We ran ωB97M(2)//PBE0-D3(BJ) on the gas-phase reaction BiH2Et → BiH + C2H6 (remark: not checked against measurements; spin-orbit coupling is treated only roughly) and found that its reaction enthalpy at 298 K is -23.9 kJ mol⁻¹. When the gas-phase reaction Cu(Me-amd) → CuH + CH3NC(CH3)NCH2 (Me-amd: N,N'-dimethylacetamidinate) is calculated with r2SCAN-D4//PBE0-D3(BJ) (remark: not checked against measurements), the reaction enthalpy at 298 K is 162.5 kJ mol⁻¹. We ran ωB97M-V//PBE0-D3(BJ) on the gas-phase reaction ZnMe(NHiPr) → ZnMe(NH2) + propene (remark: not checked against measurements) and found that its reaction enthalpy at 298 K is 61.9 kJ mol⁻¹, its Gibbs free energy change of the reaction at 298 K and 1 bar is 13 kJ mol⁻¹, its Gibbs free energy change of the reaction at 500 K and 1 bar is -22 kJ mol⁻¹ and its Gibbs free energy change of the reaction at 700 K and 1 bar is -57 kJ mol⁻¹. We ran CCSD(T)//PBE0-D3(BJ) on the gas-phase reaction Sr(NEt2)2 → SrH(NEt2) + EtN=CHMe (remark: not checked against measurements) and found that its reaction enthalpy at 298 K is 162.1 kJ mol⁻¹. When the gas-phase reaction AlMeCl2 + HF → AlFCl2 + CH4 is calculated with ωB97M-V//PBE0-D3(BJ), the reaction enthalpy at 298 K is -159.3 kJ mol⁻¹, the Gibbs free energy change of the reaction at 298 K and 1 bar is -156 kJ mol⁻¹, the Gibbs free energy change of the reaction at 500 K and 1 bar is -154 kJ mol⁻¹ and the Gibbs free energy change of the reaction at 700 K and 1 bar is -152 kJ mol⁻¹. We ran ωB97M-V//PBE0-D3(BJ) on the gas-phase reaction TaEt5 + H2O → TaEt4(OH) + C2H6 (remark: not checked against measurements) and found that its reaction enthalpy at 298 K is -172.0 kJ mol⁻¹, its Gibbs free energy change of the reaction at 298 K and 1 bar is -182 kJ mol⁻¹, its Gibbs free energy change of the reaction at 500 K and 1 bar is -186 kJ mol⁻¹ and its Gibbs free energy change of the reaction at 700 K and 1 bar is -189 kJ mol⁻¹. When the gas-phase reaction Ir(CH2CHCHCH2)Cp → IrCp + CH2CHCHCH2 is calculated with PBE0-D3(BJ) (remark: not checked against measurements), the reaction enthalpy at 298 K is 462.6 kJ mol⁻¹ and the ΔS_rxn (298 K, 1 bar) is 211 J/(mol K). We ran ωB97M(2)//PBE0-D3(BJ) on the gas-phase reaction Si2Cl6 → SiCl2SiCl3 + Cl (remark: not checked against measurements) and found that its reaction enthalpy at 298 K is 450.2 kJ mol⁻¹. When the gas-phase reaction CH3CH2OH → CH2OH + CH3 is calculated with optB88-vdW//PBE0-D3(BJ) (remark: not checked against measurements), the reaction enthalpy at 298 K is 345.8 kJ mol⁻¹. We ran CCSD(T)//PBE0-D3(BJ) on the gas-phase reaction SiMe3(OEt) + H2O → SiMe3(OH) + EtOH (remark: not checked against measurements) and found that its reaction enthalpy at 298 K is 7.1 kJ mol⁻¹. We ran PBE0-D3(BJ) on the gas-phase reaction Al(MeCp)Cl2 → AlCl2 + MeCp (remark: not checked against measurements) and found that its reaction enthalpy at 298 K is 326.0 kJ mol⁻¹ and its ΔS_rxn (298 K, 1 bar) is 195 J/(mol K). We ran r2SCAN-D4//PBE0-D3(BJ) on the gas-phase reaction MoCpH(CO)3 + NH3 → MoH(NH2)(CO)3 + CpH (remark: not checked against measurements) and found that its reaction enthalpy at 298 K is 213.1 kJ mol⁻¹. When the gas-phase reaction NbCl3 → NbCl2 + Cl is calculated with r2SCAN+rVV10//PBE0-D3(BJ) (remark: not checked against measurements), the reaction enthalpy at 298 K is 428.9 kJ mol⁻¹. We ran ωB97M(2)//PBE0-D3(BJ) on the gas-phase reaction Ta(OEt)5 → TaH(OEt)4 + MeCHO (remark: not checked against measurements) and found that its reaction enthalpy at 298 K is 195.9 kJ mol⁻¹. We ran PW6B95-D3(BJ)//ωB97X-D3(BJ) on the gas-phase protolysis Si(CH3)3(N(CH3)2) + HI → SiI(CH3)2(N(CH3)2) + CH4 and found that its enthalpy of reaction at 298 K is -113.7 kJ mol⁻¹. When the gas-phase reaction GaH2(OtBu) → GaH2(OH) + Me2C=CH2 is calculated with ωB97M-V//PBE0-D3(BJ) (remark: not checked against measurements), the reaction enthalpy at 298 K is 57.7 kJ mol⁻¹, the Gibbs free energy change of the reaction at 298 K and 1 bar is 6 kJ mol⁻¹, the Gibbs free energy change of the reaction at 500 K and 1 bar is -30 kJ mol⁻¹ and the Gibbs free energy change of the reaction at 700 K and 1 bar is -65 kJ mol⁻¹.